First-principles data

[r2SCAN meta-GGA] orthorhombic Al3AsSb2 [Imm2]: longest distance from As to its first shell of neighbours = 2.517 Å
[HSE06 hybrid DFT] NaGaAs [C2/m], -1% biaxial strain in the (001) plane: longest distance from As to its first shell of neighbours = 3.049 Å, strain normal to the (001) plane = 0.944 %
[r2SCAN meta-GGA] Ga3AlNAs3 [Pm], +1% biaxial strain in the (001) plane: longest distance from As to its first shell of neighbours = 2.557 Å, strain normal to the (001) plane = -0.551 %
[r2SCAN+D3(BJ)] As2Se3 [C2/m], +1.5% uniaxial strain along [100]: longest distance from As to its first shell of neighbours = 2.851 Å, mean transverse strain = -0.208 %
[r2SCAN meta-GGA] triclinic Na2AsPS4 [P1]: longest distance from As to its first shell of neighbours = 2.356 Å
[HSE06 hybrid DFT] triclinic Ga4In2NP4As [P1], -1% equibiaxial strain in (100): longest distance from As to its first shell of neighbours = 2.631 Å, strain normal to the (100) plane = 0.771 %
[r2SCAN meta-GGA] orthorhombic ordered AlP0.25As0.75 [Amm2]: longest distance from As to its first shell of neighbours = 2.461 Å
[r2SCAN meta-GGA] monoclinic La4PAsSb2 [P2/m], +0.5% uniaxial strain parallel to [001]: longest distance from As to its first shell of neighbours = 3.118 Å, mean transverse strain = -0.141 %
[r2SCAN meta-GGA] InAl2As3 [Imm2], at 1 GPa: longest distance from As to its first shell of neighbours = 2.633 Å, change in volume = -1.381 %
[HSE06 hybrid DFT] Ga4PAsSb2 [Pmm2], -0.75% uniaxial strain along [010]: longest distance from As to its first shell of neighbours = 2.508 Å, mean transverse strain = 0.162 %
[r2SCAN meta-GGA] Al3BP3As [Pmm2], -1.5% biaxial strain in the (001) plane: longest distance from As to its first shell of neighbours = 2.386 Å, strain normal to the (001) plane = 1.165 %
[r2SCAN meta-GGA] orthorhombic MoTaAs2 [Imm2]: longest distance from As to its first shell of neighbours = 2.607 Å
[HSE06 hybrid DFT] Mg2AsP7 [P1], +1% biaxial strain in the (001) plane: longest distance from As to its first shell of neighbours = 2.302 Å, strain normal to the (001) plane = -0.550 %
[r2SCAN meta-GGA] orthorhombic Ga3InSb3As [Pmm2], +0.75% uniaxial strain parallel to [100]: longest distance from As to its first shell of neighbours = 2.559 Å, mean transverse strain = -0.174 %
[r2SCAN+D3(BJ)] As4S5 [P21/m], at 4 GPa: longest distance from As to its first shell of neighbours = 2.499 Å, change in volume = -14.56 %
[r2SCAN meta-GGA] orthorhombic Ga2InN2As [Imm2], +1.5% equibiaxial strain in (001): longest distance from As to its first shell of neighbours = 2.556 Å, strain normal to the (001) plane = -1.979 %
[HSE06 hybrid DFT] In3GaP3As [Pm], at 6 GPa: longest distance from As to its first shell of neighbours = 2.571 Å, change in volume = -7.063 %
[HSE06 hybrid DFT] Cs2Al2As2S [C2/m], at 4 GPa: longest distance from As to its first shell of neighbours = 2.478 Å, change in volume = -10.62 %
[r2SCAN meta-GGA] CuPb2As3 [Cc], +3% biaxial strain in the (010) plane: longest distance from As to its first shell of neighbours = 2.424 Å, strain normal to the (010) plane = -2.360 %
[r2SCAN meta-GGA] orthorhombic AlGa3PAs3 [Pmm2], -0.75% uniaxial strain parallel to [010]: longest distance from As to its first shell of neighbours = 2.446 Å, mean transverse strain = 0.169 %
[HSE06 hybrid DFT] triclinic In3AlP2AsSb [P1], -1% uniaxial strain parallel to [010]: longest distance from As to its first shell of neighbours = 2.668 Å, mean transverse strain = 0.344 %
[HSE06 hybrid DFT] orthorhombic Al3B2As5 [Imm2], +3% equibiaxial strain in (100): longest distance from As to its first shell of neighbours = 2.508 Å, strain normal to the (100) plane = -1.190 %
[HSE06 hybrid DFT] orthorhombic AlIn4PAs4 [Imm2], +2% uniaxial strain parallel to [100]: longest distance from As to its first shell of neighbours = 2.649 Å, mean transverse strain = -0.535 %
[r2SCAN meta-GGA] orthorhombic Ga6InAs5Sb2 [Imm2], +2% equibiaxial strain in (001): longest distance from As to its first shell of neighbours = 2.634 Å, strain normal to the (001) plane = -1.817 %
[r2SCAN meta-GGA] orthorhombic AlInAsSb [Pmm2], +1.2% uniaxial strain parallel to [010]: longest distance from As to its first shell of neighbours = 2.668 Å, mean transverse strain = -0.328 %
[r2SCAN meta-GGA] orthorhombic Al3Ga2P4As [Imm2], +2.4% equibiaxial strain in (010): longest distance from As to its first shell of neighbours = 2.473 Å, strain normal to the (010) plane = -1.193 %
[r2SCAN meta-GGA] orthorhombic ordered AlP0.6As0.4 [Imm2], under an applied pressure of 4 GPa: longest distance from As to its first shell of neighbours = 2.417 Å, change in volume = -4.213 %
[r2SCAN meta-GGA] monoclinic Al5GaP5As [Cm], +1% equibiaxial strain in (001): longest distance from As to its first shell of neighbours = 2.449 Å, strain normal to the (001) plane = -0.541 %
[r2SCAN meta-GGA] La2Sc3P4As [Imm2], +2.4% biaxial strain in the (010) plane: longest distance from As to its first shell of neighbours = 3.050 Å, strain normal to the (010) plane = -0.974 %
[HSE06 hybrid DFT] orthorhombic Au4Sr4As3P [Imm2]: longest distance from As to its first shell of neighbours = 2.507 Å
[HSE06 hybrid DFT] GaAl3Sb3As [Pmm2], -0.75% biaxial strain in the (100) plane: longest distance from As to its first shell of neighbours = 2.535 Å, strain normal to the (100) plane = 0.453 %
[r2SCAN meta-GGA] orthorhombic B3AlP3As [Amm2], under an applied pressure of 3 GPa: longest distance from As to its first shell of neighbours = 2.253 Å, change in volume = -2.244 %